lithium nickel oxide (LiNi₄O₅) in I4/m by r2SCAN => calculated density 6.13 g/cc, energy relative to competing phases 29 meV per atom, atomization energy per atom 4.74 eV per atom, Fermi-level density of states 0.29 per eV per atom